Simulation summary

- interstitial H in amorphous InGaZnO4 of low density (5.24 g/cm³), 168-atom sample no. 1: HSE06 + transition-state theory with r²SCAN prefactors (remark: a learned potential made the glass; the activation energy is too high, to judge by measurements) log10 of the defect diffusion coefficient in cm²/s for charge state +1 at 100 °C -17.5, log10 of the defect diffusion coefficient in cm²/s for charge state +1 at 200 °C -14.1, log10 of the defect diffusion coefficient in cm²/s for charge state +1 at 300 °C -11.8, log10 of the defect diffusion coefficient in cm²/s for charge state +1 at 400 °C -10.3